First-principles data

Compound	Space group	System	Method	Vertical distance above the unrelaxed terrace plane [angstrom]	Closest Ag-Ir contact [angstrom]
Ir	Fm-3m	solute element Ag at the (111)-oriented free surface, unreconstructed, with the B step (close-packed, with a triangular microfacet), on the vicinal (332) surface with terraces 12.5 Å wide, one Ag per 8.1 Å of step, with Ag as an adatom on the terrace, in an fcc hollow	DFT (PBEsol)	2.12	2.70